Within PET-OMat-S (machine-learned potential), wurtzite InN in P63mc (+0.75% biaxial strain in the (10-10) plane) is found to have a strain energy of 1.151 meV per atom and a mean biaxial stress (tension positive) of 1.534 GPa. Within PET-OMat-S (machine-learned potential), Ni2GeSi in Pmn21 (+2% biaxial strain in the (001) plane) is found to have a strain energy of 6.351 meV per atom and a mean biaxial stress (tension positive) of 3.825 GPa. trigonal ordered Mg0.5Zn0.5Se in P3m1, #156 (biaxial ε∥ = +1.6%, (0001) plane) was studied in PET-OMAD-S+D3(BJ) (machine-learned potential), where its strain energy equals 3.481 meV per atom and its mean biaxial stress (tension positive) equals 1.454 GPa. Within rigid-ion Morse (force field), Mg2TiSn3O10 in Cm (+2.25% biaxial strain in the (001) plane, other dimensions held) is found to have a strain energy of 14.41 meV per atom and a mean biaxial stress (tension positive) of 7.628 GPa.